According to r2SCAN+rVV10, the reaction Sr-O + HF → Sr-F + H-O of one molecule with one Sr-O bond in amorphous SrTiO3 network (at one 2.55 Å bond picked for a low transition state, with the attacked Sr bonded to 6 O, and the leaving O to 1 Ti and 3 Sr at angles of 93°, 100° and 143° to the bond, before the molecule comes) (remark: a learned potential made the glass) has a Bader charge of the attacked Sr of 1.62 e and a Bader charge of the leaving O of -1.29 e.